Computed values

SevenNet-l3i5+D3(BJ) (machine-learned potential) run on KAlTe2 (potassium aluminum telluride) (space group Immm) finished: lowest optical phonon frequency at Γ (imaginary shown as negative) = -31.03 cm^-1
r2SCAN meta-GGA run on AgAuZnSiTe4 (space group I-4) finished: lowest optical phonon frequency at Γ (imaginary shown as negative) = 22.37 cm^-1
SevenNet-0 (machine-learned potential) run on MnPt2Sb (manganese platinum antimonide) (space group I4/mmm) (remark: doubtful: it relaxed to a cell whose proportions differ from the given one's by over 8%) finished: lowest optical phonon frequency at Γ (imaginary shown as negative) = -45.91 cm^-1
MACE-MPA-0 (machine-learned potential) run on As4CdCuGe2 (space group I-4) finished: lowest optical phonon frequency at Γ (imaginary shown as negative) = 50.30 cm^-1
HSE06 hybrid DFT run on Pt-Pd compound Pt7Pd2 (space group P-62m) finished: lowest optical phonon frequency at Γ (imaginary shown as negative) = -84.61 cm^-1
PET-OMat-S (machine-learned potential) run on Au2Ni3B2 (gold nickel boride) (space group C2/m) finished: lowest optical phonon frequency at Γ (imaginary shown as negative) = 82.16 cm^-1
vdW-DF2 run on YIrP (yttrium iridium phosphide) (space group P-6m2) finished: lowest optical phonon frequency at Γ (imaginary shown as negative) = 87.00 cm^-1
GAM run on BiGeLiS3 (space group P3m1) finished: lowest optical phonon frequency at Γ (imaginary shown as negative) = 21.60 cm^-1, direction-averaged optical dielectric constant = 9.002, mean long-wavelength refractive index = 3.000
SevenNet-l3i5 (machine-learned potential) run on Ge3SSn2Te4 (space group C2/m) finished: lowest optical phonon frequency at Γ (imaginary shown as negative) = -99.21 cm^-1
r2SCAN meta-GGA run on HfOS (space group P213), uniaxial strain ε = +3% along [001] finished: lowest optical phonon frequency at Γ (imaginary shown as negative) = 102.0 cm^-1, direction-averaged optical dielectric constant = 6.522, mean long-wavelength refractive index = 2.554
PET-MAD-S 1.6 (machine-learned potential) run on Zr-Mo compound ZrMo7 (space group P4/mmm) finished: lowest optical phonon frequency at Γ (imaginary shown as negative) = 124.3 cm^-1
MACE-MPA-0 (machine-learned potential) run on Sn3Se4 (space group Pbam) (remark: doubtful: it relaxed to a cell whose proportions differ from the given one's by over 8%) finished: lowest optical phonon frequency at Γ (imaginary shown as negative) = 21.59 cm^-1